crystal, system, method, remark, ⁹¹Zr quadrupole coupling constant CQ [MHz], N↑ − N↓ in the atom's Voronoi cell [electrons]
monoclinic zirconium dioxide, "Oᵢ–Nb_Zr center, charge 0, spin 1/2, about C1 symmetry, nucleus: Zr with 8 O at 2.07 to 2.36 Å, 2.12 Å from the atom with the most spin", r²SCAN on HSE06 geometries, this charge is never the stable one, 25.7, -0.016